DFT results

Zr8Al (space group I4/mmm) by r2SCAN → maximum ρλ over the transport axes 16.9 ×10⁻¹⁶ Ω m²
Au1 Ca1 Cu1 Sr1 (space group Amm2) by r2SCAN → electronic density of states at the Fermi level N(EF) 0.59 per eV per atom